DFT results

Compound & System & Method & Remark & Br 3d5/2 core-electron binding energy (CEBE) from E$_F$ on a scale anchored to one measured line [eV] \\
\hline
bare Ru(0001) & Br atom (bonded to Ti, and to 3 Ru of the surface; one of 2 alike) of intact adsorbed TiBr4, coverage 0.99 per nm² & RPBE ΔSCF on r2SCAN+rVV10 geometries & its lab check passed, but had no case like this; partly dissociated, with a bond stretched by over 18% & 69.69 \\